Computed values

Cs₂RbInO₃ (space group C2/m) by r2SCAN+rVV10 -> ΔEf -1.6 eV atom⁻¹